r²SCAN run on BaSr2Pb3Se6 in C2/m, no. 12 finished: heat of formation = -1.5 eV atom⁻¹